Computed values

Q: What does r²SCAN give for intermetallic CaAlLaGa (space group No. 216) (on the lattice of CaMgLaGa)?
A: The phonon-limited resistivity at 300 K is 42.6 μΩ cm.

Q: What does r²SCAN give for the hafnium titanium nitride HfTiN$_2$ (space group No. 164)?
A: The phonon-limited resistivity at 300 K is 22.2 μΩ cm.